Calculated properties

1. (100)-oriented CsCl-type LiPd surface: r2SCAN meta-GGA surface energy 1.2 J/m2
2. barium cobalt silicide (BaCo2Si2) (I4/mmm, No. 139), (001) surface, without spin polarization: r2SCAN meta-GGA work function 1.7 eV
3. radium barium oxide (RaBa3O4) (Pm-3m, No. 221): r2SCAN meta-GGA density 6.66 g/cm³, energy above competing phases 8 meV/atom, cohesive energy 5.06 eV/atom
4. TmCu3I3Cl3 (C2/m, No. 12): r2SCAN meta-GGA bulk modulus 13 GPa
5. copper indium telluride (CuIn5Te8) (P-42m, No. 111): r2SCAN+rVV10 density 5.76 g/cm³, energy above competing phases 7 meV/atom, cohesive energy 3.07 eV/atom
6. intermetallic BaSc2Os (P4/nmm, No. 129): r2SCAN meta-GGA largest atomic moment 0.07 μB, magnetisation 0.00 T, size of the spin polarisation at Fermi level 0.00 %, lead of parallel spins over the best other order -23.6 meV per magnetic atom
7. CuSc5Hf2Ta8O32 (P2), (21-2) surface: HSE06, as a correction to r2SCAN ionisation energy by HSE06 at the most stable face 5.67 eV, electron affinity by HSE06 2.86 eV
8. KTl3Cr2V2Cl10F2 (P1, No. 1): r2SCAN meta-GGA shear modulus 6 GPa, Young's modulus 15 GPa
9. D019 WCo3 (P63/mmc, No. 194): r2SCAN meta-GGA shear modulus 133 GPa, Young's modulus 340 GPa
10. lithium hafnium tungsten oxide (Li2HfWO6) (R3, No. 146): r2SCAN+U net moment 0.0 μB/atom
11. LiCu4Mg9BeGa5Te20 (I-4, No. 82): HSE06 hybrid DFT computed band gap 2.1 eV
12. tantalum aluminum carbide (Ta3Al2C2) (R-3m, No. 166): r2SCAN meta-GGA density 10.51 g/cm³, energy above competing phases 66 meV/atom, cohesive energy 7.13 eV/atom, states at Fermi level 0.33 per eV per atom
13. CuNO3 (R-3c, No. 167): r2SCAN meta-GGA net moment 0.0 μB/atom
14. Ti6Ga2Ge4C3 (C2/c): r2SCAN meta-GGA volume 15 Å³/atom
15. intermetallic Cu3ZnAl2 (P-3m1, No. 164): r2SCAN meta-GGA shear modulus 53 GPa, Young's modulus 140 GPa
16. lithium lanthanum nitride (Li3LaN2) (Pmc21, No. 26): r2SCAN meta-GGA density 4.46 g/cm³, energy above competing phases -9 meV/atom, cohesive energy 3.86 eV/atom
17. (10-13)-oriented intermetallic CaLaCu4 surface (P6/mmm, No. 191): r2SCAN meta-GGA surface energy 1.0 J/m2
18. Na2La2V2SiO10 (I4/mmm, No. 139): r2SCAN meta-GGA net moment 0.0 μB/atom
19. vanadium gold carbide (V36Au12C25) (P31m, No. 157), compare: mixture: DFT-LDA volume in LDA 10.71 Å³ per atom, formation energy in LDA -0.522 eV per atom
20. LiBaTeF (P4/nmm, No. 129): r2SCAN+rVV10 volume 24 Å³/atom
21. BaSr(O2)2 (P4/mmm, No. 123): HSE06 hybrid DFT computed band gap 4.2 eV
22. Ca8PtGe15O40 (P2, No. 3), gap: own, wavelength: 589, thickness: 500: r2SCAN with independent particles and r2SCANh's gap, at long wavelengths long-wave refractive index by independent particles 1.89, long-wave birefringence by independent particles 0.078
23. Cs6Ag3MnTa2Te12 (Fddd, No. 70): r2SCAN+rVV10 bulk modulus 16 GPa
24. cobalt gold oxide (CoAuO2) (P63/mmc, No. 194): r2SCAN+U bulk modulus 213 GPa